Simulation summary

| Compound | Symmetry | Theory | Energy above hull (E$_{hull}$) [meV/atom] | E$_{coh}$ per atom [eV/atom] | Volumetric mass density [g/cc] |
|---|---|---|---|---|---|
| C$_{10}$H$_{23}$N$_2$O$_2$PS$_2$ | P$\bar{1}$ | r2SCAN+rVV10 | 104 | 4.20 | 1.26 |